DFT results

| Compound | Case | Method | Remark | Result |
|---|---|---|---|---|
| amorphous gallium zinc oxide with an atomic Ga:Zn ratio of 1:5 | O atom (bonded to 2 Ga and 1 Zn at 1.86 to 2.06 Å), quenched sample no. 7, free of defects | HSE06 on r2SCAN geometries | such values missed their lab check; a learned potential made the glass | ¹⁷O C_Q 4.90 MHz |
| amorphous In-Ga oxide (In:Ga = 1:1) | O atom (bonded to 3 Ga at 1.86 to 1.91 Å), defect-free, quenched sample 5 | r2SCAN | such values missed their lab check; a learned potential made the glass | ¹⁷O C_Q 6.09 MHz; η (EFG) 0.18 |
| amorphous indium zinc oxide with an atomic In:Zn ratio of 2:1 | O atom (bonded to 4 In; 2.87 Å from the defect) at an O vacancy holding two H (charge +2; as one H on metal and a hydroxyl; the missing O was bonded to 1 In and 2 Zn; nearest metals Zn at 1.7 Å, In at 2.1 Å, Zn at 2.5 Å, In at 3.4 Å and In at 3.5 Å) | LAK on r2SCAN geometries | such values missed their lab check; a learned potential made the glass | ¹⁷O C_Q 1.45 MHz |
| amorphous gallium zinc oxide with an atomic Ga:Zn ratio of 1:1 | O atom (bonded to 2 Ga and 1 Zn; 3.34 Å from the defect) at interstitial H (charge -1; as a hydroxyl; nearest metals Zn at 2.2 Å, Zn at 2.5 Å, Ga at 2.7 Å, Ga at 2.8 Å and Ga at 3.0 Å) | LAK on r2SCAN geometries | such values missed their lab check; a learned potential made the glass; metals trap two of the electrons; the sign means little, as η is near 1 | ¹⁷O C_Q -3.70 MHz |